{"compound": "lead metagermanate (PbGeO₃)", "space_group": "R3̄", "method": "DFT (r2SCAN)", "energy of formation [eV/atom]": -1.65}
{"compound": "Ra4Al2O7", "space_group": "P21/c", "system": "(010) surface", "method": "DFT (r2SCAN)", "surface energy [J/m2]": 0.70}
{"compound": "InCuSiS₄", "space_group": "I4̄", "method": "DFT (r2SCAN)", "shear modulus [GPa]": 24, "Young's modulus [GPa]": 61}
{"compound": "Ga₂FeMn(112)", "space_group": "I4/mmm", "method": "r2SCAN+rVV10", "work function [eV]": 4.65}